DFT results

bare β-Ga₂O₃(010) slab, etch step *Ga + *OH + HF(g) → *Ga-F + H2O(g) (HF turning OH into H2O; once the site has reacted with 1 HF), lateral cell size: 1.37 nm²
functional: rev-vdW-DF2//r2SCAN+rVV10
remark: not checked against measurements; the surface is metastable, as it has a lower form
E_act (adsorbed reactants → TS): 0.03 eV
transition state energy ETS referenced to the free reactants: -0.28 eV
Ea,rev (from adsorbed products): 0.86 eV

interstitial F at the metastable form of the coincidence interface of C54 TiSi2(001) with N-terminated TiN(111), solute density one per 1.38 nm², 7:19 coincidence cell, 4.2° rotation, TiN strained by -3.1% and -3.6%, cell setting with a shortest and c longest
functional: RPBE
remark: the same calculation in r2SCAN missed its lab check; an idealized interface, with no sites tried inside the TiN; the clean interface may be only metastable; the fracture surfaces are metastable; the host has moments that may be an artifact; the conductor would break within itself first
Rice-Wang change in work of separation per solute atom, solute on the TiSi₂ fracture surface (negative if embrittling): -2.90 eV

zinc-blende GaP in F-43m, interstitial As
functional: HSE06 hybrid DFT
remark: a lower state may be missing; the guest may have taken a host atom's site; this method missed its lab check on levels
Franck–Condon shift for hole capture at charge -1: 0.27 eV
average phonon energy ⟨ħω⟩ for hole trapping at a defect of charge -1: 29 meV
classical activation barrier to radiationless hole capture at a centre of charge -1: 1.13 eV

reaction Cu(P(CH3)3)(Cp)* → Cu(Cp)* + P(CH3)3* on Al-terminated θ-CuAl2(001) precovered with 2.7 CH3CH(CH2)CH3 per nm², periodic surface cell of 1.83 square nanometres
functional: r2SCAN+rVV10//rev-vdW-DF2
remark: the same calculation in rev-vdW-DF2 missed its lab check on clean surfaces' barriers; the surface itself rearranges; the layer rearranges into a higher form than its reference, and a lower one may exist; the search may have missed a lower arrangement of the layer
apparent activation barrier, referenced to the gas-phase reactant: -1.77 eV
transition-state energy relative to that on the clean surface, both referenced to the gas phase: -0.38 eV

Ti-substituted Pbca Hf₀.₅Zr₀.₅O₂ (antipolar orthorhombic), Ti/(all cations) = 12.5%, film constrained in plane to the (001) net of the polar phase, biaxially strained by -2%, own lowest-energy orientation, alloy modeled by one Hf₁₄Zr₁₄Ti₄O₆₄ SQS
functional: r2SCAN+rVV10
remark: not checked against measurements
energy above the polar Pca2_1 film: -33.2 meV per formula unit

the gas-phase protolysis MoHCp2F + HF → MoCp2F2 + H2
functional: PBE0-D3(BJ)//ωB97X-D3(BJ)
remark: the same calculation in ωB97M-V missed its lab check on activation energies
ΔH‡(298 K) relative to separated reactants on the singlet surface: 178.8 kJ mol⁻¹

W(110) precovered with 0.5 ML O in threefold hollow sites (2×1), with 7.1 Cl/nm² then adsorbed, removal of one surface atom as WOCl4(g), in-plane supercell area: 1.13 nm2
functional: r2SCAN+rVV10
remark: not checked against measurements; a rebuilt layer, which a real surface needn't reach; an upper bound
E_removal (easiest site found, any ligands from the surface): 6.00 eV

In-Ga-Zn oxide (amorphous, 1:1:2 metal atomic ratio), Zn atom (neighbours O at 1.97, 1.99 and 2.00 Å; H at 1.58 Å; nearest metal Zn at 2.91 Å; 1.58 Å from the defect) at an O vacancy holding one H (charge -1; as H on metal; the missing O was bonded to 1 In, 1 Ga and 2 Zn; nearest metals In at 1.7 Å, Zn at 2.1 Å, Zn at 2.2 Å, Ga at 2.6 Å and Ga at 3.5 Å)
functional: r2SCAN meta-GGA
remark: such values missed their lab check; a learned potential made the glass; metals trap two of the electrons, and in HSE06 such forms are almost never as stable as charge +1
nuclear quadrupole coupling constant C_Q of ⁶⁷Zn: -18.6 MHz
EFG asymmetry parameter η: 0.24

OH-terminated a-SiO₂, 4.1 OH/nm², etch step (*O)2Si(OH)2 + HF(g) → (*O)2SiF(OH) + H2O(g) (HF replacing OH), initial Si site coordination: 4 O at 1.60/1.63/1.64/1.64 Å, A_cell = 1.45 nm²
functional: r2SCAN+rVV10
remark: this method missed its lab check on barriers; one patch of a glass that a learned potential made; one site of one small amorphous model; the surface is metastable, as it has a lower form
E(TS) − E(adsorbed state): 0.99 eV

aqueous cleavage of the Si-Si bond of SiH(OH)-SiH2 in the ring SiH(OH)(SiH2)5 (a cluster model of amorphous silicon) by F⁻, associative pathway, 3 additional explicit waters, etchant concentration 1 mol/L
functional: LC-ωPBE-D3(BJ)/SMD//B3LYP-D4
remark: this method missed its lab check; rough, as its top isn't a saddle
activation free energy at 25 °C (largest rise from the reactants or any earlier minimum): 73.1 kJ mol⁻¹
decadic logarithm of the Eyring–Polanyi rate per bond in s⁻¹ at 25 °C with etchant at 1 mol dm⁻³: 0.0

Au(111) surface carrying 6.9 adsorbed fluorine atoms per nm², with no termination before adsorption, in-plane supercell area: 0.87 nm2
functional: RPBE//r2SCAN+rVV10
remark: a rebuilt layer, which a real surface needn't reach; r2SCAN+rVV10 missed its lab check on level shifts
work function (WF): 6.49 eV
work function change relative to the unmodified surface: 1.50 eV

rutile SnO₂ in P4₂/mnm, substitutional Cr on the Sn site, total magnetic moment 2 μB for q = +2 and 1 μB for q = +1
functional: HSE06 hybrid DFT
remark: the spin is unsure
mass-weighted atomic displacement between the relaxed +2 and +1 charge states: 3.53 amu^½ Å
max. atomic displacement, +2/+1: 0.21 Å

InAl₃As₄ in P4̄3m, substitutional Cl on the As site, ordered phase of the alloy
functional: DD-RSH-CAM
d_min(Cl–Al), q = +2: 2.55 Å
Cl displacement from the ideal lattice site, charge state +2: 0.16 Å
d_min(Cl–Al), q = 0: 2.33 Å
Cl displacement from the ideal lattice site, charge state 0: 1.08 Å

ZB GaAs, substitutional Ir on the Ga site, charge 0, spin 1, about Cs symmetry, nucleus: As with 4 Ga at 2.45 to 2.46 Å, 6.19 Å from the atom with the most spin, mean of 4 alike
functional: r2SCAN on HSE06 geometries
remark: the ground state is unsure
CQ(⁷⁵As): 6.18 MHz
net unpaired spin inside the atomic Voronoi polyhedron: 0.023 electrons

In-Ga-Zn oxide (amorphous, 3:1:1 metal atomic ratio), O atom (neighbours Zn at 1.91 Å (which has 4 O), Zn at 1.97 Å (3 O), In at 2.04 Å (4 O); 2.39 Å from the defect) at an O vacancy (charge 0; the missing O was bonded to 2 In and 2 Zn; nearest metals Zn at 1.6 Å, Zn at 1.8 Å, In at 1.8 Å, In at 2.5 Å and Zn at 3.7 Å)
functional: LAK on r2SCAN geometries
remark: such values missed their lab check; a learned potential made the glass
¹⁷O C_Q: 4.69 MHz
EFG asymmetry parameter η: 0.77

reaction SiH4* + Cl* → SiH3* + HCl* on Ni-terminated δ-Ni2Si(100) (axes b < a < c) precovered with 5.7 Cl per nm², periodic surface cell of 1.05 square nanometres
functional: RPBE//rev-vdW-DF2
remark: not checked against measurements; an adsorbed state may be short-lived
reaction energy for separately adsorbed reactants and products: 0.23 eV

gas-phase dissociative electron attachment e⁻ + Te(NEtMe)2 → Te(NEtMe) + NEtMe⁻
functional: PBE0-D3(BJ)//ωB97X-D3(BJ)
remark: not checked against measurements
thermochemical reaction threshold ΔE(0 K): 1.13 eV

clean rutile GeO₂(110) surface, reaction Ge(HCOO)* + HCOOH(g) → Ge(HCOO)2* + H* (on O) at a top Ge atom (originally bonded to 5 O), in-plane supercell area: 1.43 nm2
functional: r2SCAN+rVV10
remark: not checked against measurements; a state may be metastable; sensitive to the slab's thickness
reaction energy ΔE for taking up the ligand: -0.16 eV

In-Ga-Zn oxide (amorphous, 1:4:1 metal atomic ratio), Ga atom (bonded to 4 O; 2.73 Å from the defect) at interstitial H (charge +1; as a hydroxyl; nearest metals Ga at 2.3 Å, Ga at 2.4 Å, Ga at 2.7 Å, Ga at 3.0 Å and Ga at 3.0 Å)
functional: LAK on r2SCAN geometries
remark: such values missed their lab check; a learned potential made the glass
⁷¹Ga quadrupole coupling constant (C_Q): 21.6 MHz

amorphous Ga-Zn-O with Ga:Zn = 1:5, O atom (bonded to 1 Ga and 2 Zn; 2.72 Å from the defect) at an O vacancy (charge 0; the missing O was bonded to 2 Ga and 1 Zn; nearest metals Ga at 1.6 Å, Ga at 1.8 Å, Zn at 2.5 Å, Zn at 3.0 Å and Zn at 3.4 Å)
functional: HSE06 on r2SCAN geometries
remark: such values missed their lab check; a learned potential made the glass
¹⁷O C_Q: 5.37 MHz

further H atom added to Rh(211) with an existing H coverage of 11.2 atoms nm⁻², periodic surface cell of 1.78 square nanometres
functional: optB88-vdW//rev-vdW-DF2
remark: the same calculation in rev-vdW-DF2 missed its lab check on clean surfaces; the clean surface's cell may differ in width
change in adsorption energy relative to the clean surface (positive = weaker binding): 0.13 eV

the reaction SiF2N(CH3)2* → N(CH3)2* + SiF2* on Si-terminated HfSi(210) (axes b < c < a)
functional: rev-vdW-DF2
remark: not checked against measurements
reaction energy for separately adsorbed reactants and products: 0.63 eV

the aqueous cleavage of the Si-O bond of Si(OH)3-OB(OH)3⁻ (a cluster model of borosilicate glass) by HF with H3PO4, 3 further explicit waters, etchant at 1 mol/L, its parts already together, associative path
functional: LC-ωPBE-D3(BJ)/SMD//B3LYP-D4
remark: this method missed its lab check; the change with temperature is unreliable
log₁₀(k_TST/s⁻¹) per bond (80 °C, [preassociated etchant] = 1 M): 3.8
log₁₀(k_TST/s⁻¹) per bond (160 °C, [preassociated etchant] = 1 M): 5.4

Ru-for-Si substitution at the (114)[11̄0] symmetric tilt grain boundary in WSi₂ with the C11b structure, areal solute density 1/0.82 nm⁻²
functional: r2SCAN meta-GGA
remark: not checked against measurements; the fracture surfaces are metastable
Rice-Wang strengthening energy per solute atom (positive = strengthening, negative = embrittling), solute left at its as-cleaved site: 1.38 eV
Δ(2γ_int), solute left at its as-cleaved site: 0.27 J/m2
segregation energy at the free surface without solute redistribution after cleavage, zero at a substitutional site in bulk WSi₂ (negative = segregates): -2.30 eV